Calculated properties

Calculations on BiIn₂O₂F₅ (Pnma) with G0W0@r2SCAN (with r2SCAN's spin-orbit coupling added) yield a calculated least direct gap by G0W0 with spin-orbit coupling of 3.98 eV and a calculated excess of the least direct gap over the band gap by G0W0 with spin-orbit coupling of 0.00 eV.

With G0W0@r2SCAN (with r2SCAN's spin-orbit coupling added), we obtain for Mg3Be4Te7 (P21) a calculated least direct gap by G0W0 with spin-orbit coupling of 3.78 eV and a calculated excess of the least direct gap over the band gap by G0W0 with spin-orbit coupling of 0.18 eV.

With G0W0@r2SCAN (with r2SCAN's spin-orbit coupling added), we obtain for Sr₂Mg₂As₂S (R3̄m) a calculated least direct gap by G0W0 with spin-orbit coupling of 3.17 eV and a calculated excess of the least direct gap over the band gap by G0W0 with spin-orbit coupling of 0.64 eV.

With G0W0@r2SCAN (with r2SCAN's spin-orbit coupling added), we obtain for Zr₃AsN₃ (C2/m) a calculated least direct gap by G0W0 with spin-orbit coupling of 1.26 eV and a calculated excess of the least direct gap over the band gap by G0W0 with spin-orbit coupling of 0.53 eV.